First-principles data

According to DFT-LDA, the (100) surface of Ni3CuAl2 (space group Cmmm) (5.2 Å film) (remark: doubtful: it includes the strain energy of another functional's geometry) has a surface energy σ of 2.68 J/m2.

According to HSE06 hybrid DFT, LaRhIn2 (space group Cmcm) has a mean density of states in a window of roughly ±0.4 eV centred on E_F of 0.367 states/eV per atom.